Computed values

## SrAl$_{2}$S$_{4}$ [I422, No. 97]
r2SCAN meta-GGA results
density: 2.71 g/cm³
cohesive energy: 4.65 eV/atom

## Fe2PdSb6 [P21212]
r²SCAN+rVV10 results
density: 8.21 g/cm³
cohesive energy: 3.54 eV/atom
states at Fermi level: 0.22 per eV per atom

## TaVC$_{2}$ [R$\bar{3}$m, No. 166], spin polarization neglected
r2SCAN meta-GGA results
calculated band gap: 0.00 eV

## CuFeCr$_{4}$S$_{8}$ [F$\bar{4}$3m, No. 216]
HSE06 hybrid DFT results
calculated band gap: 1.05 eV

## Cr$_{7}$Ge [P4/mmm, No. 123]
r2SCAN meta-GGA results
remark: the magnetic order is undecided
magnetic moment: 0.41 μB per atom

## MgAl2GeN4 [Pc]
r2SCAN meta-GGA results
formation energy: -1.17 eV per atom

## CrPoI [F$\bar{4}$3m, No. 216]
r²SCAN with spin-orbit coupling, self-consistent results
self-consistent anisotropy constant K in r2SCAN: 1.51 MJ/m³
self-consistent anisotropy energy per magnetic atom in r2SCAN: 0.881 meV

## InSnAs [P$\bar{3}$m1, No. 164]
r²SCAN+rVV10 results
density: 5.55 g/cm³
energy above competing phases: 99 meV/atom
cohesive energy: 3.20 eV/atom
states at Fermi level: 0.04 per eV per atom

## Na$_{4}$Mn$_{3}$SiO$_{7}$ [P3, No. 143]
r²SCAN+U results
density: 3.00 g/cm³
energy above competing phases: 222 meV/atom

## ScNi$_{5}$ [P6/mmm, No. 191]
r2SCAN meta-GGA results
bulk modulus: 178 GPa

## Ba$_{2}$Ag$_{4}$O$_{3}$ [P6$_{3}$/mmc, No. 194]
r2SCAN meta-GGA results
magnetic moment: 0.00 μB per atom

## GaRhF$_{6}$ [R32, No. 155]
r2SCAN meta-GGA results
calculated least direct gap: 1.54 eV

## Ho2Cr2O7 [P1]
r²SCAN+U results
remark: 4f moments left out
largest atomic moment: 1.74 μB
magnetisation: 0.37 T
lead of parallel spins over the best other order: 3 meV per magnetic atom

## Ba$_{2}$TiTaO$_{6}$ [P4/mmm, No. 123]
r2SCAN meta-GGA results
density: 7.46 g/cm³
energy above competing phases: 9 meV/atom
cohesive energy: 6.70 eV/atom
states at Fermi level: 0.15 per eV per atom

## LiMnVO$_{4}$ [Pnma, No. 62]
r²SCAN+U+rVV10 results
formation energy: -2.35 eV per atom

## Fe3O4F [Cmcm]
r2SCAN meta-GGA results
magnetic moment: 0.00 μB per atom